Simulation summary

Ag2BeSSiTe3 (P1) was studied in DFT-HSE06, where its energy of formation equals -0.33 eV/atom.
Within DFT-r2SCAN, AcFeH6Na (P3m1) is found to have an energy of formation of -0.41 eV/atom.
Cr2O5Sr (P2_1/m) was studied in DFT-HSE06 (remark: doubtful: it includes the strain energy of another functional's geometry), where its energy of formation equals -2.22 eV/atom.
Cd2HgMg2Te5 (Cm) was studied in TPSS (remark: doubtful: it includes the strain energy of another functional's geometry), where its energy of formation equals -0.55 eV/atom.
TaV2Mo3 (I4/mmm) was studied in r²SCAN+SOC (remark: doubtful: it includes the strain energy of another functional's geometry), where its energy of formation equals -0.12 eV/atom.
Cd4Si2Sr3 (C2/m) was studied in DFT-PBEsol, where its energy of formation equals -0.35 eV/atom.
Within DFT-HSE06, RhAgCu6 (Pmm2) is found to have an energy of formation of 0.07 eV/atom.
Within PET-OMat-S (machine-learned potential), BaLi4Sr2 (Immm) is found to have an energy of formation of 0.05 eV/atom.
V5Zn2Al (I4/mmm) was studied in DFT-PBEsol, where its energy of formation equals -0.07 eV/atom.
Within DFT-PBEsol, AuNaS (Cmcm) is found to have an energy of formation of -0.62 eV/atom.
Within DFT-PBEsol, As4CaMg5 (P-3m1) is found to have an energy of formation of -0.78 eV/atom.
CuIn2V (P4/mmm) was studied in PET-OMat-S (machine-learned potential), where its energy of formation equals 0.16 eV/atom.
Within DFT-r2SCAN, Pd13Ti3 (P-6m2) (remark: doubtful: it includes the strain energy of another functional's geometry) is found to have an energy of formation of -0.51 eV/atom.
Zr4GaSiC2 (P-6m2) was studied in SevenNet-l3i5 (machine-learned potential), where its energy of formation equals -0.78 eV/atom.
Within BEEF-vdW, Mn3Pd7 (C2/m) (spins ferromagnetic) (remark: doubtful: it includes the strain energy of another functional's geometry) is found to have an energy of formation of -0.23 eV/atom.
MoSe4W (Cmm2) was studied in RPA@r²SCAN, where its energy of formation equals -0.67 eV/atom.